scalar-relativistic r2SCAN predicts that an isolated neutral Ni–Tc atom pair (lowest electronic state found, interaction energy divided by the bare nuclear Coulomb repulsion) (remark: not checked against measurements) has a screening function χ at an internuclear separation of 0.3 Å of 0.134, a screening function χ at an internuclear separation of 0.35 Å of 0.105, a screening function χ at an internuclear separation of 0.4 Å of 0.0832, a screening function χ at an internuclear separation of 0.45 Å of 0.0667, a screening function χ at an internuclear separation of 0.5 Å of 0.0543 and a screening function χ at an internuclear separation of 0.6 Å of 0.0352.
transition-state theory on r2SCAN+rVV10 predicts that bis(ethylbenzene)molybdenum adsorbed on a full inhibitor layer of butanal (bound by butanal → C4H7O* + ½ H2; 5.9 per nm²), less one molecule per cell, on bare Mo(110) (1.54 nm² cell) (remark: not checked against measurements; with estimated vibrations) has an Arrhenius desorption activation energy of the intact molecule at 250 °C of 0.57 eV, a log10(A<sub>des</sub> / s⁻¹) for molecular desorption at 250 °C of 18.4, a log10(k<sub>des</sub>/s⁻¹) for molecular desorption at 150 °C of 11.6 and a log10(k<sub>des</sub>/s⁻¹) for molecular desorption at 250 °C of 13.0.
r2SCAN + transition-state theory with a kT/h prefactor gives a Si dangling bond backed by two C and one N near the nitrided SiO2/4H-SiC(11-20) interface (0.6 Å into the 4H-SiC from interface 1, total charge 0, reaction: Si-H → bare Si + H in a nearby bond) (remark: one path at one site in one model; the bonds that change differ from those named; the same calculation in HSE06 missed its lab check) a log10 of the ZPE-corrected forward rate constant in s⁻¹ at 125 °C of -26.4, a log10 of the ZPE-corrected forward rate constant in s⁻¹ at 400 °C of -10.1, a log10 k<sub>r</sub> (s⁻¹, ZPE-corrected, T = 125 °C) of 7.4 and a log10 k<sub>r</sub> (s⁻¹, ZPE-corrected, T = 400 °C) of 9.9.
PBE0-D3(BJ)//ωB97X-D3(BJ) gives the gas-phase dissociative ionization e⁻ + WF2Cl2 → WF2Cl⁺ + Cl + 2 e⁻ (remark: not checked against measurements; a ground state's spin is unsure) a thermodynamic energy threshold E<sub>thr</sub> at 0 K of 12.11 eV.